Relaxed structures from a DFT study of an uncharged 180° domain wall in an SnS-type monolayer of PbGeTe2 (Ge and Te above, Pb and Te below)

They can include metastable forms, forms that only their symmetry keeps from distorting, and reference structures, such as a clean host or a free molecule. Many lattices were held, and may come from another functional.

A free-standing sheet (6 Ge, 6 Pb and 12 Te atoms), relaxed in r2SCAN+rVV10:
24
Lattice="4.6829 0 0 0 26.2638 0 0 0 18" pbc="T T F"
Te 0.203 0 7.414
Te 0.203 13.132 7.414
Te 0.299 4.381 7.517
Te 0.299 8.751 7.517
Te 0.108 17.513 7.517
Te 0.108 21.883 7.517
Pb 2.611 2.194 7.573
Pb 2.689 6.566 7.581
Pb 2.611 10.937 7.573
Pb 2.479 15.326 7.573
Pb 2.401 19.698 7.581
Pb 2.479 24.069 7.573
Ge 0.203 0 10.128
Ge 0.203 13.132 10.128
Ge 0.668 4.363 10.233
Ge 0.668 8.769 10.233
Ge 4.422 17.495 10.233
Ge 4.422 21.901 10.233
Te 2.468 2.127 10.514
Te 2.483 6.566 10.532
Te 2.468 11.005 10.514
Te 2.621 15.259 10.514
Te 2.607 19.698 10.532
Te 2.621 24.137 10.514

A free-standing sheet (6 Ge, 6 Pb and 12 Te atoms), relaxed in r2SCAN+rVV10:
24
Lattice="4.6829 0 0 0 26.2638 0 0 0 18" pbc="T T F"
Te 0.133 0 7.498
Te 0.133 4.377 7.498
Te 0.133 8.755 7.498
Te 0.133 13.132 7.498
Te 0.133 17.509 7.498
Te 0.133 21.886 7.498
Pb 2.625 2.189 7.553
Pb 2.625 6.566 7.553
Pb 2.625 10.943 7.553
Pb 2.625 15.321 7.553
Pb 2.625 19.698 7.553
Pb 2.625 24.075 7.553
Ge 0.455 0 10.223
Ge 0.455 4.377 10.223
Ge 0.455 8.755 10.223
Ge 0.455 13.132 10.223
Ge 0.455 17.509 10.223
Ge 0.455 21.886 10.223
Te 2.283 2.189 10.502
Te 2.283 6.566 10.502
Te 2.283 10.943 10.502
Te 2.283 15.321 10.502
Te 2.283 19.698 10.502
Te 2.283 24.075 10.502

A free-standing sheet (6 Ge, 6 Pb and 12 Te atoms), relaxed in r2SCAN+rVV10:
24
Lattice="4.6829 0 0 0 26.2638 0 0 0 18" pbc="T T F"
Te 0.234 4.363 7.482
Pb 2.653 6.593 7.542
Te 0.294 8.734 7.463
Te 0.286 13.115 7.49
Te 0.173 17.495 7.482
Pb 2.437 19.725 7.542
Te 0.113 21.866 7.463
Te 0.121 26.247 7.49
Pb 2.51 2.201 7.607
Pb 2.667 10.954 7.588
Pb 2.579 15.333 7.607
Pb 2.423 24.086 7.588
Ge 4.52 0.132 10.2
Ge 0.543 4.463 10.188
Ge 0.596 8.802 10.198
Ge 0.57 13.263 10.2
Ge 4.547 17.595 10.188
Ge 4.493 21.934 10.198
Te 2.44 6.511 10.497
Te 2.465 10.858 10.524
Te 2.65 19.643 10.497
Te 2.625 23.989 10.524
Te 2.348 2.066 10.551
Te 2.742 15.198 10.551

A free-standing sheet (6 Ge, 6 Pb and 12 Te atoms), relaxed in r2SCAN+rVV10:
24
Lattice="4.6829 0 0 0 26.2638 0 0 0 18" pbc="T T F"
Te 0.144 -0.002 7.48
Te 0.262 4.38 7.48
Te 0.295 8.755 7.468
Te 0.262 13.13 7.48
Te 0.144 17.511 7.48
Te 0.112 21.886 7.468
Pb 2.545 2.189 7.619
Pb 2.662 6.571 7.563
Pb 2.662 10.938 7.563
Pb 2.545 15.321 7.619
Pb 2.428 19.703 7.563
Pb 2.428 24.07 7.563
Ge 4.514 0.022 10.189
Ge 0.575 4.355 10.189
Ge 0.606 8.755 10.2
Ge 0.575 13.154 10.189
Ge 4.514 17.487 10.189
Ge 4.483 21.886 10.2
Te 2.432 6.57 10.509
Te 2.432 10.939 10.509
Te 2.658 19.702 10.509
Te 2.658 24.071 10.509
Te 2.545 2.189 10.562
Te 2.545 15.321 10.562

A free-standing sheet (10 Ge, 10 Pb and 20 Te atoms), relaxed in r2SCAN+rVV10:
40
Lattice="4.6829 0 0 0 43.773 0 0 0 18" pbc="T T F"
Te 0.203 0 7.405
Te 0.203 21.886 7.405
Te 0.304 4.38 7.509
Te 0.331 8.755 7.502
Te 0.331 13.132 7.502
Te 0.304 17.506 7.509
Te 0.103 26.266 7.509
Te 0.076 30.641 7.502
Te 0.076 35.018 7.502
Te 0.103 39.393 7.509
Pb 2.628 2.196 7.567
Pb 2.757 6.571 7.571
Pb 2.789 10.943 7.57
Pb 2.757 15.315 7.571
Pb 2.628 19.69 7.567
Pb 2.462 24.083 7.567
Pb 2.333 28.457 7.571
Pb 2.3 32.83 7.57
Pb 2.333 37.202 7.571
Pb 2.462 41.577 7.567
Ge 0.203 0 10.12
Ge 0.203 21.886 10.12
Ge 0.676 4.369 10.225
Ge 0.654 8.758 10.232
Ge 0.654 13.128 10.232
Ge 0.676 17.517 10.225
Ge 4.414 26.256 10.225
Ge 4.435 30.645 10.232
Ge 4.435 35.015 10.232
Ge 4.414 39.404 10.225
Te 2.469 2.128 10.507
Te 2.488 6.573 10.521
Te 2.488 10.943 10.52
Te 2.488 15.313 10.521
Te 2.469 19.758 10.507
Te 2.62 24.015 10.507
Te 2.601 28.46 10.521
Te 2.602 32.83 10.52
Te 2.601 37.2 10.521
Te 2.62 41.645 10.507

A free-standing sheet (10 Ge, 10 Pb and 20 Te atoms), relaxed in r2SCAN+rVV10:
40
Lattice="4.6829 0 0 0 43.773 0 0 0 18" pbc="T T F"
Te 0.133 0 7.497
Te 0.133 4.377 7.497
Te 0.133 8.755 7.497
Te 0.133 13.132 7.497
Te 0.133 17.509 7.497
Te 0.133 21.886 7.497
Te 0.133 26.264 7.497
Te 0.133 30.641 7.497
Te 0.133 35.018 7.497
Te 0.133 39.396 7.497
Pb 2.624 2.189 7.554
Pb 2.624 6.566 7.554
Pb 2.624 10.943 7.554
Pb 2.624 15.321 7.554
Pb 2.624 19.698 7.554
Pb 2.624 24.075 7.554
Pb 2.624 28.452 7.554
Pb 2.624 32.83 7.554
Pb 2.624 37.207 7.554
Pb 2.624 41.584 7.554
Ge 0.455 0 10.223
Ge 0.455 4.377 10.223
Ge 0.455 8.755 10.223
Ge 0.455 13.132 10.223
Ge 0.455 17.509 10.223
Ge 0.455 21.886 10.223
Ge 0.455 26.264 10.223
Ge 0.455 30.641 10.223
Ge 0.455 35.018 10.223
Ge 0.455 39.396 10.223
Te 2.284 2.189 10.502
Te 2.284 6.566 10.502
Te 2.284 10.943 10.502
Te 2.284 15.321 10.502
Te 2.284 19.698 10.502
Te 2.284 24.075 10.502
Te 2.284 28.452 10.502
Te 2.284 32.83 10.502
Te 2.284 37.207 10.502
Te 2.284 41.584 10.502

A free-standing sheet (10 Ge, 10 Pb and 20 Te atoms), relaxed in r2SCAN+rVV10:
40
Lattice="4.6829 0 0 0 43.773 0 0 0 18" pbc="T T F"
Te 0.132 -0.001 7.491
Te 0.254 4.377 7.533
Te 0.301 8.746 7.469
Pb 2.763 10.953 7.533
Te 0.314 13.125 7.454
Pb 2.765 15.326 7.538
Te 0.313 17.505 7.46
Te 0.275 21.886 7.491
Te 0.153 26.263 7.533
Te 0.106 30.633 7.469
Pb 2.327 32.84 7.533
Te 0.093 35.011 7.454
Pb 2.325 37.212 7.538
Te 0.094 39.392 7.46
Pb 2.53 2.186 7.647
Pb 2.698 6.577 7.568
Pb 2.702 19.69 7.579
Pb 2.559 24.072 7.647
Pb 2.391 28.463 7.568
Pb 2.388 41.577 7.579
Ge 4.518 0.052 10.202
Ge 0.609 4.406 10.235
Ge 0.623 8.789 10.196
Ge 0.632 13.14 10.186
Ge 0.625 17.498 10.195
Ge 0.572 21.939 10.202
Ge 4.481 26.292 10.235
Ge 4.466 30.676 10.196
Ge 4.458 35.026 10.186
Ge 4.465 39.385 10.195
Te 2.45 6.582 10.519
Te 2.467 10.943 10.485
Te 2.466 15.298 10.487
Te 2.444 19.659 10.517
Te 2.64 28.468 10.519
Te 2.623 32.83 10.485
Te 2.624 37.184 10.487
Te 2.646 41.546 10.517
Te 2.451 2.126 10.591
Te 2.638 24.013 10.591

A free-standing sheet (10 Ge, 10 Pb and 20 Te atoms), relaxed in r2SCAN+rVV10:
40
Lattice="4.6829 0 0 0 43.773 0 0 0 18" pbc="T T F"
Te 0.143 -0.001 7.491
Te 0.264 4.378 7.491
Te 0.304 8.754 7.476
Pb 2.763 10.946 7.549
Te 0.311 13.132 7.467
Pb 2.763 15.318 7.549
Te 0.304 17.51 7.476
Te 0.264 21.885 7.491
Te 0.143 26.265 7.491
Te 0.103 30.64 7.476
Pb 2.327 32.832 7.549
Te 0.096 35.018 7.467
Pb 2.327 37.204 7.549
Te 0.103 39.397 7.476
Pb 2.545 2.189 7.633
Pb 2.697 6.575 7.571
Pb 2.697 19.688 7.571
Pb 2.545 24.075 7.633
Pb 2.393 28.462 7.571
Pb 2.393 41.575 7.571
Ge 4.505 0.016 10.198
Ge 0.585 4.361 10.198
Ge 0.622 8.773 10.205
Ge 0.63 13.132 10.198
Ge 0.622 17.491 10.205
Ge 0.585 21.903 10.198
Ge 4.505 26.247 10.198
Ge 4.467 30.659 10.205
Ge 4.46 35.018 10.198
Ge 4.467 39.377 10.205
Te 2.439 6.582 10.516
Te 2.462 10.952 10.499
Te 2.462 15.312 10.499
Te 2.439 19.682 10.516
Te 2.651 28.468 10.516
Te 2.627 32.838 10.499
Te 2.627 37.198 10.499
Te 2.651 41.568 10.516
Te 2.545 2.189 10.577
Te 2.545 24.075 10.577

A free-standing sheet (6 Ge, 6 Pb and 12 Te atoms), relaxed in PBEsol:
24
Lattice="4.5315 0 0 0 26.2092 0 0 0 18" pbc="T T F"
Te 0.197 0 7.419
Te 0.197 13.105 7.419
Te 0.262 4.37 7.465
Te 0.262 8.735 7.465
Te 0.132 17.474 7.465
Te 0.132 21.839 7.465
Pb 2.504 2.184 7.615
Pb 2.547 6.552 7.618
Pb 2.504 10.92 7.615
Pb 2.422 15.289 7.615
Pb 2.378 19.657 7.618
Pb 2.422 24.025 7.615
Ge 0.197 0 10.143
Ge 0.197 13.105 10.143
Ge 0.513 4.356 10.188
Ge 0.513 8.749 10.188
Ge 4.413 17.46 10.188
Ge 4.413 21.853 10.188
Te 2.414 2.147 10.548
Te 2.414 10.958 10.548
Te 2.512 15.252 10.548
Te 2.512 24.062 10.548
Te 2.398 6.552 10.556
Te 2.528 19.657 10.556

A free-standing sheet (6 Ge, 6 Pb and 12 Te atoms), relaxed in PBEsol:
24
Lattice="4.5315 0 0 0 26.2092 0 0 0 18" pbc="T T F"
Te 0.147 0 7.457
Te 0.147 4.368 7.457
Te 0.147 8.736 7.457
Te 0.147 13.105 7.457
Te 0.147 17.473 7.457
Te 0.147 21.841 7.457
Pb 2.494 2.184 7.603
Pb 2.494 6.552 7.603
Pb 2.494 10.92 7.603
Pb 2.494 15.289 7.603
Pb 2.494 19.657 7.603
Pb 2.494 24.025 7.603
Ge 0.407 0 10.187
Ge 0.407 4.368 10.187
Ge 0.407 8.736 10.187
Ge 0.407 13.105 10.187
Ge 0.407 17.473 10.187
Ge 0.407 21.841 10.187
Te 2.272 2.184 10.543
Te 2.272 6.552 10.543
Te 2.272 10.92 10.543
Te 2.272 15.289 10.543
Te 2.272 19.657 10.543
Te 2.272 24.025 10.543

A free-standing sheet (6 Ge, 6 Pb and 12 Te atoms), relaxed in PBEsol:
24
Lattice="4.5315 0 0 0 26.2092 0 0 0 18" pbc="T T F"
Te 0.19 4.329 7.456
Te 0.199 8.697 7.457
Te 0.205 13.065 7.453
Te 0.203 17.433 7.456
Te 0.195 21.801 7.457
Te 0.189 26.169 7.453
Pb 2.454 2.205 7.606
Pb 2.461 6.573 7.611
Pb 2.469 10.941 7.608
Pb 2.471 15.309 7.606
Pb 2.465 19.677 7.611
Pb 2.456 24.046 7.608
Ge 0.165 0.179 10.179
Ge 0.178 4.547 10.182
Ge 0.218 8.917 10.183
Ge 0.229 13.283 10.179
Ge 0.216 17.651 10.182
Ge 0.176 22.022 10.183
Te 2.451 2.023 10.543
Te 2.439 6.391 10.548
Te 2.456 10.762 10.545
Te 2.474 15.128 10.543
Te 2.487 19.495 10.548
Te 2.47 23.867 10.545

A free-standing sheet (6 Ge, 6 Pb and 12 Te atoms), relaxed in PBEsol:
24
Lattice="4.5315 0 0 0 26.2092 0 0 0 18" pbc="T T F"
Te 0.158 -0.001 7.441
Te 0.236 4.37 7.441
Te 0.236 13.103 7.441
Te 0.158 17.474 7.441
Te 0.267 8.736 7.465
Te 0.127 21.841 7.465
Pb 2.463 2.184 7.622
Pb 2.533 6.554 7.614
Pb 2.533 10.919 7.614
Pb 2.463 15.289 7.622
Pb 2.393 19.658 7.614
Pb 2.393 24.024 7.614
Ge 4.514 0.015 10.162
Ge 0.411 4.353 10.162
Ge 0.52 8.736 10.193
Ge 0.411 13.12 10.162
Ge 4.514 17.458 10.162
Ge 4.405 21.841 10.193
Te 2.463 2.184 10.555
Te 2.389 6.534 10.55
Te 2.389 10.938 10.55
Te 2.463 15.289 10.555
Te 2.536 19.639 10.55
Te 2.536 24.043 10.55

A free-standing sheet (10 Ge, 10 Pb and 20 Te atoms), relaxed in PBEsol:
40
Lattice="4.5315 0 0 0 43.682 0 0 0 18" pbc="T T F"
Te 0.197 0 7.402
Te 0.197 21.841 7.402
Te 0.268 4.371 7.454
Te 0.292 8.737 7.472
Te 0.292 13.104 7.472
Te 0.268 17.47 7.454
Te 0.125 26.212 7.454
Te 0.102 30.578 7.472
Te 0.102 34.945 7.472
Te 0.125 39.311 7.454
Pb 2.513 2.185 7.602
Pb 2.588 6.554 7.615
Pb 2.609 10.92 7.624
Pb 2.588 15.287 7.615
Pb 2.513 19.656 7.602
Pb 2.413 24.026 7.602
Pb 2.338 28.395 7.615
Pb 2.316 32.761 7.624
Pb 2.338 37.128 7.615
Pb 2.413 41.497 7.602
Ge 0.197 0 10.127
Ge 0.197 21.841 10.127
Ge 0.522 4.354 10.178
Ge 0.548 8.734 10.204
Ge 0.548 13.107 10.204
Ge 0.522 17.487 10.178
Ge 4.403 26.195 10.178
Ge 4.378 30.575 10.204
Ge 4.378 34.948 10.204
Ge 4.403 39.328 10.178
Te 2.417 2.143 10.535
Te 2.417 19.698 10.535
Te 2.508 23.984 10.535
Te 2.508 41.539 10.535
Te 2.411 6.539 10.555
Te 2.415 10.92 10.566
Te 2.411 15.302 10.555
Te 2.514 28.38 10.555
Te 2.511 32.761 10.566
Te 2.514 37.143 10.555

A free-standing sheet (10 Ge, 10 Pb and 20 Te atoms), relaxed in PBEsol:
40
Lattice="4.5315 0 0 0 43.682 0 0 0 18" pbc="T T F"
Te 0.147 0 7.457
Te 0.147 4.368 7.457
Te 0.147 8.736 7.457
Te 0.147 13.105 7.457
Te 0.147 17.473 7.457
Te 0.147 21.841 7.457
Te 0.147 26.209 7.457
Te 0.147 30.577 7.457
Te 0.147 34.946 7.457
Te 0.147 39.314 7.457
Pb 2.494 2.184 7.603
Pb 2.494 6.552 7.603
Pb 2.494 10.92 7.603
Pb 2.494 15.289 7.603
Pb 2.494 19.657 7.603
Pb 2.494 24.025 7.603
Pb 2.494 28.393 7.603
Pb 2.494 32.761 7.603
Pb 2.494 37.13 7.603
Pb 2.494 41.498 7.603
Ge 0.407 0 10.187
Ge 0.407 4.368 10.187
Ge 0.407 8.736 10.187
Ge 0.407 13.105 10.187
Ge 0.407 17.473 10.187
Ge 0.407 21.841 10.187
Ge 0.407 26.209 10.187
Ge 0.407 30.577 10.187
Ge 0.407 34.946 10.187
Ge 0.407 39.314 10.187
Te 2.272 2.184 10.543
Te 2.272 6.552 10.543
Te 2.272 10.92 10.543
Te 2.272 15.289 10.543
Te 2.272 19.657 10.543
Te 2.272 24.025 10.543
Te 2.272 28.393 10.543
Te 2.272 32.761 10.543
Te 2.272 37.13 10.543
Te 2.272 41.498 10.543

A free-standing sheet (10 Ge, 10 Pb and 20 Te atoms), relaxed in PBEsol:
40
Lattice="4.5315 0 0 0 43.682 0 0 0 18" pbc="T T F"
Te 0.167 -0.002 7.416
Te 0.249 4.37 7.443
Te 0.227 21.839 7.416
Te 0.145 26.211 7.443
Te 0.284 8.737 7.466
Te 0.29 13.103 7.469
Te 0.278 17.47 7.457
Te 0.11 30.578 7.466
Te 0.103 34.944 7.469
Te 0.116 39.311 7.457
Pb 2.477 2.183 7.611
Pb 2.566 6.555 7.609
Pb 2.602 10.923 7.619
Pb 2.596 15.289 7.616
Pb 2.541 19.654 7.604
Pb 2.448 24.024 7.611
Pb 2.359 28.396 7.609
Pb 2.323 32.764 7.619
Pb 2.329 37.13 7.616
Pb 2.384 41.495 7.604
Ge 0.046 0.016 10.141
Ge 0.348 21.857 10.141
Ge 0.468 4.358 10.164
Ge 0.54 8.737 10.197
Ge 0.546 13.109 10.202
Ge 0.537 17.484 10.187
Ge 4.457 26.199 10.164
Ge 4.385 30.578 10.197
Ge 4.379 34.95 10.202
Ge 4.389 39.325 10.187
Te 2.433 2.154 10.544
Te 2.401 6.531 10.547
Te 2.405 19.686 10.538
Te 2.492 23.995 10.544
Te 2.524 28.372 10.547
Te 2.52 41.527 10.538
Te 2.411 10.916 10.561
Te 2.411 15.295 10.557
Te 2.514 32.757 10.561
Te 2.514 37.136 10.557

A free-standing sheet (10 Ge, 10 Pb and 20 Te atoms), relaxed in PBEsol:
40
Lattice="4.5315 0 0 0 43.682 0 0 0 18" pbc="T T F"
Te 0.156 -0.002 7.43
Te 0.238 4.37 7.43
Te 0.238 21.839 7.43
Te 0.156 26.211 7.43
Te 0.28 8.738 7.461
Te 0.289 13.105 7.468
Te 0.28 17.471 7.461
Te 0.114 30.579 7.461
Te 0.105 34.946 7.468
Te 0.114 39.312 7.461
Pb 2.463 2.184 7.615
Pb 2.553 6.556 7.606
Pb 2.598 10.922 7.616
Pb 2.598 15.287 7.616
Pb 2.553 19.654 7.606
Pb 2.463 24.025 7.615
Pb 2.372 28.397 7.606
Pb 2.327 32.763 7.616
Pb 2.327 37.128 7.616
Pb 2.372 41.495 7.606
Ge 4.509 0.014 10.153
Ge 0.416 4.354 10.153
Ge 0.538 8.732 10.191
Ge 0.545 13.105 10.201
Ge 0.538 17.477 10.191
Ge 0.416 21.855 10.153
Ge 4.509 26.195 10.153
Ge 4.387 30.573 10.191
Ge 4.38 34.946 10.201
Ge 4.387 39.318 10.191
Te 2.463 2.184 10.548
Te 2.399 6.528 10.543
Te 2.399 19.681 10.543
Te 2.463 24.025 10.548
Te 2.526 28.369 10.543
Te 2.526 41.522 10.543
Te 2.41 10.916 10.558
Te 2.41 15.293 10.558
Te 2.515 32.757 10.558
Te 2.515 37.134 10.558

A free-standing sheet (6 Ge, 6 Pb and 12 Te atoms), relaxed in LDA:
24
Lattice="4.4807 0 0 0 26.0157 0 0 0 18" pbc="T T F"
Te 0.195 0 7.438
Te 0.195 13.008 7.438
Te 0.252 4.337 7.475
Te 0.252 8.671 7.475
Te 0.137 17.345 7.475
Te 0.137 21.679 7.475
Pb 2.472 2.168 7.617
Pb 2.511 6.504 7.617
Pb 2.472 10.84 7.617
Pb 2.398 15.176 7.617
Pb 2.359 19.512 7.617
Pb 2.398 23.848 7.617
Ge 0.195 0 10.147
Ge 0.195 13.008 10.147
Ge 0.479 4.327 10.183
Ge 0.479 8.681 10.183
Ge 4.39 17.335 10.183
Ge 4.39 21.689 10.183
Te 2.394 2.138 10.536
Te 2.379 6.504 10.54
Te 2.394 10.87 10.536
Te 2.476 15.146 10.536
Te 2.491 19.512 10.54
Te 2.476 23.878 10.536

A free-standing sheet (6 Ge, 6 Pb and 12 Te atoms), relaxed in LDA:
24
Lattice="4.4807 0 0 0 26.0157 0 0 0 18" pbc="T T F"
Te 0.144 0 7.47
Te 0.144 4.336 7.47
Te 0.144 8.672 7.47
Te 0.144 13.008 7.47
Te 0.144 17.344 7.47
Te 0.144 21.68 7.47
Pb 2.464 2.168 7.605
Pb 2.464 6.504 7.605
Pb 2.464 10.84 7.605
Pb 2.464 15.176 7.605
Pb 2.464 19.512 7.605
Pb 2.464 23.848 7.605
Ge 0.394 0 10.184
Ge 0.394 4.336 10.184
Ge 0.394 8.672 10.184
Ge 0.394 13.008 10.184
Ge 0.394 17.344 10.184
Ge 0.394 21.68 10.184
Te 2.257 2.168 10.53
Te 2.257 6.504 10.53
Te 2.257 10.84 10.53
Te 2.257 15.176 10.53
Te 2.257 19.512 10.53
Te 2.257 23.848 10.53

A free-standing sheet (6 Ge, 6 Pb and 12 Te atoms), relaxed in LDA:
24
Lattice="4.4807 0 0 0 26.0157 0 0 0 18" pbc="T T F"
Te 0.19 4.294 7.468
Te 0.191 8.63 7.47
Te 0.196 12.966 7.468
Te 0.199 17.302 7.468
Te 0.198 21.638 7.47
Te 0.193 25.973 7.468
Pb 2.43 2.188 7.607
Pb 2.43 6.524 7.611
Pb 2.434 10.859 7.609
Pb 2.439 15.196 7.607
Pb 2.44 19.532 7.611
Pb 2.436 23.867 7.609
Ge 0.181 0.172 10.178
Ge 0.177 4.506 10.179
Ge 0.187 8.844 10.181
Ge 0.209 13.18 10.178
Ge 0.213 17.514 10.179
Ge 0.203 21.852 10.181
Te 2.437 2.019 10.53
Te 2.427 6.353 10.533
Te 2.422 10.691 10.532
Te 2.433 15.027 10.53
Te 2.443 19.361 10.533
Te 2.448 23.699 10.532

A free-standing sheet (6 Ge, 6 Pb and 12 Te atoms), relaxed in LDA:
24
Lattice="4.4807 0 0 0 26.0157 0 0 0 18" pbc="T T F"
Te 0.161 -0.001 7.455
Te 0.228 4.337 7.455
Te 0.257 8.672 7.477
Te 0.228 13.007 7.455
Te 0.161 17.345 7.455
Te 0.132 21.68 7.477
Pb 2.435 2.168 7.623
Pb 2.498 6.505 7.615
Pb 2.498 10.839 7.615
Pb 2.435 15.176 7.623
Pb 2.372 19.512 7.615
Pb 2.372 23.847 7.615
Ge 0.009 0.011 10.162
Ge 0.38 4.325 10.162
Ge 0.494 8.672 10.188
Ge 0.38 13.019 10.162
Ge 0.009 17.333 10.162
Ge 4.376 21.68 10.188
Te 2.435 2.168 10.541
Te 2.374 6.487 10.536
Te 2.374 10.857 10.536
Te 2.435 15.176 10.541
Te 2.496 19.494 10.536
Te 2.496 23.865 10.536

A free-standing sheet (10 Ge, 10 Pb and 20 Te atoms), relaxed in LDA:
40
Lattice="4.4807 0 0 0 43.3595 0 0 0 18" pbc="T T F"
Te 0.195 0 7.422
Te 0.195 21.68 7.422
Te 0.259 4.338 7.466
Te 0.283 8.673 7.484
Te 0.283 13.007 7.484
Te 0.259 17.342 7.466
Te 0.13 26.018 7.466
Te 0.106 30.352 7.484
Te 0.106 34.687 7.484
Te 0.13 39.022 7.466
Pb 2.481 2.168 7.607
Pb 2.552 6.505 7.615
Pb 2.573 10.84 7.622
Pb 2.552 15.175 7.615
Pb 2.481 19.511 7.607
Pb 2.389 23.848 7.607
Pb 2.318 28.185 7.615
Pb 2.297 32.52 7.622
Pb 2.318 36.855 7.615
Pb 2.389 41.191 7.607
Ge 0.195 0 10.133
Ge 0.195 21.68 10.133
Ge 0.492 4.325 10.175
Ge 0.531 8.669 10.199
Ge 0.531 13.01 10.199
Ge 0.492 17.355 10.175
Ge 4.378 26.004 10.175
Ge 4.339 30.349 10.199
Ge 4.339 34.69 10.199
Ge 4.378 39.035 10.175
Te 2.397 2.133 10.525
Te 2.393 6.489 10.54
Te 2.398 10.84 10.549
Te 2.393 15.191 10.54
Te 2.397 19.547 10.525
Te 2.473 23.812 10.525
Te 2.477 28.169 10.54
Te 2.472 32.52 10.549
Te 2.477 36.87 10.54
Te 2.473 41.227 10.525

A free-standing sheet (10 Ge, 10 Pb and 20 Te atoms), relaxed in LDA:
40
Lattice="4.4807 0 0 0 43.3595 0 0 0 18" pbc="T T F"
Te 0.144 0 7.47
Te 0.144 4.336 7.47
Te 0.144 8.672 7.47
Te 0.144 13.008 7.47
Te 0.144 17.344 7.47
Te 0.144 21.68 7.47
Te 0.144 26.016 7.47
Te 0.144 30.352 7.47
Te 0.144 34.688 7.47
Te 0.144 39.024 7.47
Pb 2.464 2.168 7.605
Pb 2.464 6.504 7.605
Pb 2.464 10.84 7.605
Pb 2.464 15.176 7.605
Pb 2.464 19.512 7.605
Pb 2.464 23.848 7.605
Pb 2.464 28.184 7.605
Pb 2.464 32.52 7.605
Pb 2.464 36.856 7.605
Pb 2.464 41.192 7.605
Ge 0.394 0 10.184
Ge 0.394 4.336 10.184
Ge 0.394 8.672 10.184
Ge 0.394 13.008 10.184
Ge 0.394 17.344 10.184
Ge 0.394 21.68 10.184
Ge 0.394 26.016 10.184
Ge 0.394 30.352 10.184
Ge 0.394 34.688 10.184
Ge 0.394 39.024 10.184
Te 2.257 2.168 10.53
Te 2.257 6.504 10.53
Te 2.257 10.84 10.53
Te 2.257 15.176 10.53
Te 2.257 19.512 10.53
Te 2.257 23.848 10.53
Te 2.257 28.184 10.53
Te 2.257 32.52 10.53
Te 2.257 36.856 10.53
Te 2.257 41.192 10.53

A free-standing sheet (10 Ge, 10 Pb and 20 Te atoms), relaxed in LDA:
40
Lattice="4.4807 0 0 0 43.3595 0 0 0 18" pbc="T T F"
Te 0.169 -0.001 7.432
Te 0.22 21.678 7.432
Te 0.242 4.337 7.456
Te 0.277 8.672 7.479
Te 0.284 13.007 7.482
Te 0.27 17.341 7.47
Te 0.147 26.017 7.456
Te 0.112 30.352 7.479
Te 0.106 34.686 7.482
Te 0.119 39.021 7.47
Pb 2.45 2.167 7.614
Pb 2.532 6.506 7.61
Pb 2.568 10.841 7.619
Pb 2.561 15.176 7.616
Pb 2.508 19.51 7.606
Pb 2.42 23.847 7.614
Pb 2.338 28.185 7.61
Pb 2.301 32.521 7.619
Pb 2.309 36.856 7.616
Pb 2.362 41.19 7.606
Ge 0.065 0.012 10.142
Ge 0.325 21.691 10.142
Ge 0.438 4.328 10.163
Ge 0.524 8.671 10.193
Ge 0.531 13.011 10.198
Ge 0.515 17.354 10.183
Ge 4.432 26.008 10.163
Ge 4.346 30.351 10.193
Ge 4.339 34.691 10.198
Ge 4.355 39.034 10.183
Te 2.412 2.144 10.532
Te 2.386 6.482 10.534
Te 2.396 10.835 10.546
Te 2.396 15.183 10.542
Te 2.389 19.54 10.526
Te 2.458 23.824 10.532
Te 2.484 28.161 10.534
Te 2.474 32.515 10.546
Te 2.474 36.863 10.542
Te 2.481 41.22 10.526

A free-standing sheet (10 Ge, 10 Pb and 20 Te atoms), relaxed in LDA:
40
Lattice="4.4807 0 0 0 43.3595 0 0 0 18" pbc="T T F"
Te 0.157 -0.001 7.444
Te 0.232 4.337 7.444
Te 0.232 21.679 7.444
Te 0.157 26.017 7.444
Te 0.274 8.673 7.475
Te 0.284 13.008 7.483
Te 0.274 17.343 7.475
Te 0.115 30.353 7.475
Te 0.106 34.688 7.483
Te 0.115 39.022 7.475
Pb 2.435 2.168 7.615
Pb 2.521 6.505 7.608
Pb 2.566 10.841 7.617
Pb 2.566 15.175 7.617
Pb 2.521 19.51 7.608
Pb 2.435 23.848 7.615
Pb 2.349 28.185 7.608
Pb 2.304 32.52 7.617
Pb 2.304 36.855 7.617
Pb 2.349 41.19 7.608
Ge 0.002 0.011 10.153
Ge 0.387 4.325 10.153
Ge 0.52 8.667 10.188
Ge 0.532 13.008 10.198
Ge 0.52 17.349 10.188
Ge 0.387 21.691 10.153
Ge 0.002 26.005 10.153
Ge 4.35 30.347 10.188
Ge 4.338 34.688 10.198
Ge 4.35 39.029 10.188
Te 2.435 2.168 10.533
Te 2.384 6.478 10.529
Te 2.396 10.834 10.544
Te 2.396 15.182 10.544
Te 2.384 19.538 10.529
Te 2.435 23.848 10.533
Te 2.485 28.157 10.529
Te 2.474 32.514 10.544
Te 2.474 36.862 10.544
Te 2.485 41.218 10.529
